First-principles data

Crystal, System, Functional, Remark, C_Q(¹⁷O) [MHz], Electric field gradient asymmetry parameter
"a-InGaZnO4 (low density, 4.75 g/cc)", "O atom (of a hydroxyl; neighbours In at 2.06 Å (which has 4 O), In at 2.30 Å (5 O); H at 0.968 Å; 0.97 Å from the defect) at interstitial H (charge +1; as a hydroxyl; nearest metals In at 2.6 Å, In at 2.6 Å, Zn at 3.7 Å, Zn at 3.7 Å and Zn at 3.8 Å)", r2SCAN meta-GGA, such values missed their lab check; a learned potential made the glass, 7.84, 0.67